GGA-PBEsol run on hafnium iridium silicide HfIr₂Si₂ (space group #139) finished: density of electronic states g(E) within roughly 0.2 eV on either side of the Fermi level = 0.312 states/eV per atom, polycrystalline shear modulus in the Voigt-Reuss-Hill approximation = 104.2 GPa, Hill-averaged Young's modulus = 272.0 GPa, elastic tensor component C11 = 367.8 GPa, elastic tensor component C12 = 171.5 GPa, elastic tensor component C13 = 151.0 GPa